First-principles data

| Crystal | Symmetry | Case | Method | Result |
|---|---|---|---|---|
| Ge2Bi2Se5 | #164 | - | MS0 | electron effective mass m* 0.16 m_0 |
| Bi3PS3 | P21/m | Cl substituting for S (site 2 of 3), 1 in 12 | DFT-HSE06 | computed largest Eg near the Fermi energy 0.879 eV; computed energy gap between occupied and unoccupied states 0.000 eV |
| La3CoGa3Ge2 | P-62m | - | DFT-HSE06 | D(E) averaged from about 0.2 eV below to about 0.2 eV above EF 0.303 states/eV per atom; degree of spin polarisation around EF 35.28 %; largest on-site spin moment 1.541 μB |
| Ti2CuAl3 | P63/mmc | - | DFT-PBEsol | volume 15 Å³/atom |